DFT results

With DFT-PBEsol, we obtain for Y2AgSn (space group Fm-3m) an E_f of -0.59 eV per atom.
With DFT-HSE06, we obtain for RbHI2 (space group I4/mcm, No. 140) (in the CsHI2 lattice) a calculated min. direct gap of 4.498 eV.